* Rh₃PtGa₂ (#10), neutral Va(Pt), 24-atom cell: optB88-vdW density of states within about 0.4 eV of the Fermi level 0.760 states/eV per atom
* C15b MgLaNi₄, Li(Mg), 1 in 4: DFT-r2SCAN density of states within about 0.4 eV of the Fermi level 0.756 states/eV per atom
* Co₂ZrSi₂ (#139), In(Co), 25% In: DFT-PBEsol density of states within about 0.4 eV of the Fermi level 0.545 states/eV per atom
* TiWP2 (P-3m1), neutral Ti vacancy, 36-atom cell: DFT-HSE06 density of states within about 0.4 eV of the Fermi level 0.349 states/eV per atom
* Ba2Ir3O9 (I23), B substituting for O (site 2 of 2), 1 in 18: DFT-PBEsol density of states within about 0.4 eV of the Fermi level 0.541 states/eV per atom
* SnTiNb₂S₈, neutral Va(Nb) (site 1 of 2) in a sheet, 36-atom cell: HISS density of states within about 0.4 eV of the Fermi level 0.137 states/eV per atom
* C40 tantalum digermanide: DFT-r2SCAN density of states within about 0.4 eV of the Fermi level 0.299 states/eV per atom, shear modulus (Hill average) 117.6 GPa, Young's modulus (Hill average) 284.7 GPa, elastic constant C11 297.6 GPa, elastic constant C12 78.10 GPa, elastic constant C13 79.78 GPa
* LaCu₂As₂ (#69): DFT-r2SCAN density of states within about 0.4 eV of the Fermi level 0.359 states/eV per atom
* Mg3Sc12Zr (P4/mmm): DFT-PBEsol density of states within about 0.4 eV of the Fermi level 1.604 states/eV per atom
* ScGeO (#129), N(O), 1 in 8: DFT (LDA) (remark: doubtful) density of states within about 0.4 eV of the Fermi level 0.204 states/eV per atom
* PdAuBi6 (R-3): DFT-r2SCAN density of states within about 0.4 eV of the Fermi level 0.479 states/eV per atom
* Ca₂Zn₇Al (#115), Ta(Ca), 1 in 8: SCAN+rVV10 density of states within about 0.4 eV of the Fermi level 0.397 states/eV per atom